Calculated properties

When a near-interface O vacancy with added NH, for a-Al$_{2}$O$_{3}$ on a-InGaZn$_{4}$O$_{7}$ (0.2 Å into the amorphous Al2O3 from interface 1) is calculated with HISS (remark: one site in one model; one charge is only metastable; the passivant doesn't stay bonded at the defect; the same calculation in HSE06 missed its lab check), the transition level above valence band of amorphous InGaZn4O7 (0/-1) is 6.08 eV.